crystal  space group  system  functional  result
NiCo2HfO6  R3  +2.4% biaxial strain in the (0001) plane  GGA-PBEsol  average in-plane stress (tensile positive) 7.082 GPa
LiYbO2  R-3m  -  GGA-PBEsol  density ρ 7.759 g/cc; mean distance to the closest neighbouring atom 2.229 Å; lattice parameter a 3.255 Å; lattice constant c 14.83 Å; average nearest-neighbor distance at the 6-coordinate O site 2.250 Å
carbon dioxide  Cmce, No. 64  -  optB86b-vdW  electron effective mass 0.74 m_0
Zr4VMo5Ir2  Amm2  -  r²SCAN  volume per atom 17.6 Å3/atom
ordered Cd0.75Mg0.125Zn0.125S0.75Se0.25  Fmm2, No. 42  +2.4% biaxial strain in the (010) plane  AK13  electron effective mass 0.29 m_0
ordered Hf0.25Zr0.75P  P-6m2, No. 187  -  optB88-vdW  DOS near E_F (about ±0.4 eV) 0.316 states/eV per atom
zinc indium bismuth telluride ZnInBiTe  R3m, No. 160  -  PBEsol+D3  DOS near E_F (about ±0.2 eV) 0.040 states/eV per atom
NiAgCu5 intermetallic  R3m, No. 160  +2% biaxial strain in the (0001) plane  GGA-PBEsol  DOS near E_F (about ±0.2 eV) 0.451 states/eV per atom; energy difference ΔE with respect to the unstrained lattice 8.500 meV/atom; average in-plane stress (tensile positive) 5.333 GPa